isolated slab with 3 metal-atom layers built from bulk ferroelectric Pca21 HfO2 in the (111) orientation, polar axis ∥ c, H2O adsorbed on both sides (4 per side per 45 Å² cell), the positive side losing 1 H⁺ per cell to the negative side by one-shot HSE06 on r2SCAN+rVV10 orbitals and geometries (remark: not checked against measurements; some molecules are loosely bound and turn easily; sensitive to the arrangement of H; the k-mesh can miss a band edge) → ionization potential E_vac − E_VBM at the positively polarized surface 6.95 eV, ionization potential (IP) of the negative polar face 6.08 eV
a free-standing (110) film of 8 cation layers cut from polar orthorhombic (Pca21) ZrO2, polar axis c, 2×1 cell, bare by r2SCAN+rVV10 (remark: not checked against measurements; the k-mesh can miss a band edge) → ionisation energy (mean of both faces) 5.83 eV, E_vac − E_CBM averaged over both faces 1.85 eV, calculated energy band gap (counting any surface states) 3.98 eV
unsupported 8-cation-layer Hf0.5Zr0.5O2 (001) slab cleaved from the tetragonal P42/nmc phase, indexed with a = 3.6 Å, b = 3.6 Å, c = 5.2 Å, Hf and Zr on alternating planes, each surface with 2 × (2 F in place of one O) per 26 Å² by one-shot HSE06 on r2SCAN+rVV10 orbitals and geometries (remark: not checked against measurements; the film left that phase as it relaxed, and what it became depends on the search; the k-mesh can miss a band edge) → ionisation energy (mean of both faces) 9.35 eV, E_vac − E_CBM averaged over both faces 3.41 eV, calculated energy band gap (counting any surface states) 5.94 eV